When an O atom (bonded to 1 In, 1 Ga and 1 Zn at 1.83 to 2.17 Å) in low-density amorphous structure of InGaZnO$_4$ at 4.75 grams per cubic centimetre (defect-free, quenched sample 7) is calculated with r²SCAN with semicore states (remark: such values missed their lab check; a learned potential made the glass), the ¹⁷O quadrupolar coupling constant C_Q is 3.61 MHz.